Calculated properties

## β-Si3N4(10-10) functionalized with NH2 at 4.5/nm² and NH at 4.5/nm², band of the Hf-Cl stretch of Cl bonded to Hf (mixed with the wag of NH2 bonded to Si; the higher in wavenumber of 2 such; 2 modes per cell) at the reacting site after the step N-H* + HfCl4 → N-HfCl3* + HCl, 1.3 nm² supercell
r2SCAN+rVV10 results
remark: such values missed their lab check in r2SCAN+rVV10; the product may have lower forms; less sure, as it couples to atoms that were held
harmonic band position averaged over modes with intensities as weights: 381 1/cm
harmonic frequency with H replaced by D: 379 1/cm